First-principles data

Co$_5$Pd$_3$ in #160 | EAM (force field) | stiffness matrix element C44 55.56 GPa | ν$_{VRH}$ 0.350 | longitudinal sound velocity v$_l$ (polycrystalline) 5.136 km s⁻¹ | v$_t$ (polycrystal) 2.469 km s⁻¹ | Debye temperature from elastic constants 353.8 K
YIrAl$_6$ in #123 | SevenNet-0 (machine-learned potential) | stiffness matrix element C44 23.39 GPa | ν$_{VRH}$ 0.391 | longitudinal sound velocity v$_l$ (polycrystalline) 5.045 km s⁻¹ | v$_t$ (polycrystal) 2.136 km s⁻¹ | Debye temperature from elastic constants 269.7 K
WNi$_8$ in #139 | MACE-MPA-0 (machine-learned potential) | stiffness matrix element C44 127.8 GPa | ν$_{VRH}$ 0.304 | longitudinal sound velocity v$_l$ (polycrystalline) 5.645 km s⁻¹ | v$_t$ (polycrystal) 2.993 km s⁻¹ | Debye temperature from elastic constants 442.8 K
Y4InGaN2 in P-6m2 | PET-OMat-S (machine-learned potential) | stiffness matrix element C44 49.08 GPa | ν$_{VRH}$ 0.234 | longitudinal sound velocity v$_l$ (polycrystalline) 5.176 km s⁻¹ | v$_t$ (polycrystal) 3.050 km s⁻¹ | Debye temperature from elastic constants 367.3 K
Fe$_3$Co$_3$Ni$_4$ in #156 | EAM (force field) | stiffness matrix element C44 43.78 GPa | ν$_{VRH}$ 0.341 | longitudinal sound velocity v$_l$ (polycrystalline) 5.054 km s⁻¹ | v$_t$ (polycrystal) 2.481 km s⁻¹ | Debye temperature from elastic constants 370.6 K
Fe5Co2Pt2Ni in P4mm | SevenNet-l3i5 (machine-learned potential) | stiffness matrix element C44 78.05 GPa | ν$_{VRH}$ 0.269 | longitudinal sound velocity v$_l$ (polycrystalline) 3.639 km s⁻¹ | v$_t$ (polycrystal) 2.046 km s⁻¹ | Debye temperature from elastic constants 293.9 K
Re$_3$Ir in #221 | DFT (PBEsol) | stiffness matrix element C44 293.8 GPa | ν$_{VRH}$ 0.267 | longitudinal sound velocity v$_l$ (polycrystalline) 5.704 km s⁻¹ | v$_t$ (polycrystal) 3.215 km s⁻¹ | Debye temperature from elastic constants 437.8 K
Pt$_3$Cu$_4$ in #160 | PET-OMAD-S (machine-learned potential) | stiffness matrix element C44 50.40 GPa | ν$_{VRH}$ 0.334 | longitudinal sound velocity v$_l$ (polycrystalline) 4.437 km s⁻¹ | v$_t$ (polycrystal) 2.216 km s⁻¹ | Debye temperature from elastic constants 313.4 K
Sr3Li2Zn2Sb4 in P-3m1 | DFT (PBEsol) | stiffness matrix element C44 8.13 GPa | ν$_{VRH}$ 0.317 | longitudinal sound velocity v$_l$ (polycrystalline) 3.534 km s⁻¹ | v$_t$ (polycrystal) 1.831 km s⁻¹ | Debye temperature from elastic constants 203.8 K
Ga2Al4N3P3 in P3m1 | DFT (PBEsol) | stiffness matrix element C44 47.43 GPa | ν$_{VRH}$ 0.290 | empirical-model Hv 8.457 GPa | longitudinal sound velocity v$_l$ (polycrystalline) 7.350 km s⁻¹ | v$_t$ (polycrystal) 3.995 km s⁻¹ | Debye temperature from elastic constants 537.1 K
PtPd3Co4 in I4/mmm | EAM (force field) | stiffness matrix element C44 97.98 GPa | ν$_{VRH}$ 0.356 | longitudinal sound velocity v$_l$ (polycrystalline) 4.934 km s⁻¹ | v$_t$ (polycrystal) 2.334 km s⁻¹ | Debye temperature from elastic constants 332.0 K
BaScTe2F in P4/mmm | WC | stiffness matrix element C44 27.43 GPa | ν$_{VRH}$ 0.248 | longitudinal sound velocity v$_l$ (polycrystalline) 4.305 km s⁻¹ | v$_t$ (polycrystal) 2.491 km s⁻¹ | Debye temperature from elastic constants 272.4 K
RhCoCdAl in F-43m | DFT (PBEsol) | stiffness matrix element C44 78.32 GPa | ν$_{VRH}$ 0.342 | longitudinal sound velocity v$_l$ (polycrystalline) 5.391 km s⁻¹ | v$_t$ (polycrystal) 2.641 km s⁻¹ | Debye temperature from elastic constants 367.5 K
Li$_7$VO$_6$ in #146 | PET-OMat-S+D3(BJ) (machine-learned potential) | stiffness matrix element C44 78.94 GPa | ν$_{VRH}$ 0.261 | longitudinal sound velocity v$_l$ (polycrystalline) 8.241 km s⁻¹ | v$_t$ (polycrystal) 4.688 km s⁻¹ | Debye temperature from elastic constants 762.0 K
Ti$_4$Mn$_3$Fe in #123 | PET-OMat-S (machine-learned potential) | stiffness matrix element C44 46.91 GPa | ν$_{VRH}$ 0.329 | longitudinal sound velocity v$_l$ (polycrystalline) 6.137 km s⁻¹ | v$_t$ (polycrystal) 3.098 km s⁻¹ | Debye temperature from elastic constants 437.4 K
ZrPt$_2$Ni in #139 | PET-OMat-S (machine-learned potential) | stiffness matrix element C44 97.15 GPa | ν$_{VRH}$ 0.330 | longitudinal sound velocity v$_l$ (polycrystalline) 4.683 km s⁻¹ | v$_t$ (polycrystal) 2.362 km s⁻¹ | Debye temperature from elastic constants 315.3 K